Computed values

According to r2SCAN, U2Ta in P6/mmm, hexagonal has a D(E) averaged from about 0.2 eV below to about 0.2 eV above EF of 1.363 states/eV per atom and an average Fermi velocity of 2.305 10⁵ m/s. At the r2SCAN+rVV10 level, Ni2Te3 in R-3, rhombohedral shows a D(E) averaged from about 0.2 eV below to about 0.2 eV above EF of 0.540 states/eV per atom. According to r2SCAN, HfZr3Pb2As2 in P3m1, trigonal (same cell size and shape as HfZr3Sb2As2) has a D(E) averaged from about 0.2 eV below to about 0.2 eV above EF of 0.780 states/eV per atom, a G_VRH of 34.24 GPa, an E_Hill of 93.67 GPa, a C11 of 126.2 GPa, a C12 of 104.8 GPa and a C13 of 114.3 GPa. At the TM level, Mn4Fe2GeSi in P-4m2, tetragonal (-3.6% biaxial strain parallel to (001), zero out-of-plane strain) shows a D(E) averaged from about 0.2 eV below to about 0.2 eV above EF of 0.285 states/eV per atom, a spin polarization ratio near the Fermi energy of 58.52 % and a largest atomic spin magnetic moment of 2.134 μB. At the HISS level, Ti3SbO2 in P-3m1, trigonal (pressurized to 3 GPa) shows a D(E) averaged from about 0.2 eV below to about 0.2 eV above EF of 0.487 states/eV per atom. At the PBEsol level, K2NbCl2Br4 in C2/m, monoclinic shows a D(E) averaged from about 0.2 eV below to about 0.2 eV above EF of 1.006 states/eV per atom. At the vdW-DF-cx level, LaCoAlGa in Cmc21 shows a D(E) averaged from about 0.2 eV below to about 0.2 eV above EF of 0.482 states/eV per atom. According to SCAN, Sr2Pt3AuSn4 in P-4m2, tetragonal (remark: doubtful) has a D(E) averaged from about 0.2 eV below to about 0.2 eV above EF of 0.381 states/eV per atom. According to BLYP, Cu2Au6In in Immm, orthorhombic has a D(E) averaged from about 0.2 eV below to about 0.2 eV above EF of 0.288 states/eV per atom. At the HSE06 level, NiCu4S5 in I-4, tetragonal shows a D(E) averaged from about 0.2 eV below to about 0.2 eV above EF of 0.463 states/eV per atom. According to TM, gamma''-NbNi3 (+1.5% biaxial strain parallel to (001), zero out-of-plane strain) has a D(E) averaged from about 0.2 eV below to about 0.2 eV above EF of 0.439 states/eV per atom and an average Fermi velocity of 3.874 10⁵ m/s. According to WC, Pt3CuAl2 in P3m1 has a D(E) averaged from about 0.2 eV below to about 0.2 eV above EF of 0.431 states/eV per atom.